r2SCAN meta-GGA run on GdYW2Si2C in Cm finished: E_f = -0.58 eV atom⁻¹
r²SCAN+rVV10 run on monoclinic LiBa2As2 in C2/m finished: E_f = -1.19 eV atom⁻¹